1. magnesium pyroborate (Mg₂B₂O₅) (#2): DFT (r2SCAN) gap slope with pressure 62.9 meV/GPa, computed gap slope with log volume -7.59 eV, computed least direct gap slope with log volume -7.59 eV, hydrostatic bulk modulus 121 GPa
2. Sr2SbCl (I41/amd): r²SCAN+rVV10 gap slope with pressure -146 meV/GPa, computed gap slope with log volume 4.27 eV, computed least direct gap slope with log volume 4.19 eV, hydrostatic bulk modulus 29.2 GPa
3. copper(II) metaphosphate (CuP₂O₆) (#15): DFT (r2SCAN) gap slope with pressure 23.9 meV/GPa, computed gap slope with log volume -0.77 eV, computed least direct gap slope with log volume -0.98 eV, log moment slope with log volume -0.02, hydrostatic bulk modulus 32.2 GPa
4. AlSiO3 (P-31m): DFT (r2SCAN) gap slope with pressure 20.1 meV/GPa, computed gap slope with log volume -3.29 eV, hydrostatic bulk modulus 164 GPa
5. GaMnCuS₃ (#8): DFT (r2SCAN) gap slope with pressure 55.1 meV/GPa, computed gap slope with log volume -4.14 eV, computed least direct gap slope with log volume -4.12 eV, log moment slope with log volume 0.17, hydrostatic bulk modulus 75.1 GPa
6. La3CuSnS7 (P63): DFT (r2SCAN) gap slope with pressure 22.8 meV/GPa, computed gap slope with log volume -1.28 eV, computed least direct gap slope with log volume -1.51 eV, hydrostatic bulk modulus 56.0 GPa
7. TiNaCsS₃ (#15): r²SCAN+rVV10 gap slope with pressure -49.4 meV/GPa, computed gap slope with log volume 1.69 eV, computed least direct gap slope with log volume 1.69 eV, hydrostatic bulk modulus 34.2 GPa
8. Han purple (BaCuSi₂O₆) (#139): DFT (r2SCAN) gap slope with pressure 6.4 meV/GPa, computed gap slope with log volume -0.48 eV, computed least direct gap slope with log volume -0.56 eV, log moment slope with log volume 0.03, hydrostatic bulk modulus 74.4 GPa
9. Be₂Zn₂K₂Si₃O₁₁ (#74): DFT (r2SCAN) gap slope with pressure 66.0 meV/GPa, computed gap slope with log volume -6.96 eV, computed least direct gap slope with log volume -6.96 eV, hydrostatic bulk modulus 106 GPa
10. Rb3GaSb2 (Ibam): r²SCAN+rVV10 gap slope with pressure 176 meV/GPa, computed gap slope with log volume -2.50 eV, computed least direct gap slope with log volume -2.54 eV, hydrostatic bulk modulus 14.2 GPa
11. C24H16N2 (Cm): r²SCAN+rVV10 gap slope with pressure -95.5 meV/GPa, computed gap slope with log volume 1.21 eV, computed least direct gap slope with log volume 0.32 eV, hydrostatic bulk modulus 12.7 GPa
12. WLiCl₆ (#1): r²SCAN+U+rVV10 gap slope with pressure -74.9 meV/GPa, computed gap slope with log volume 1.09 eV, computed least direct gap slope with log volume 1.08 eV, log moment slope with log volume 0.03, hydrostatic bulk modulus 14.5 GPa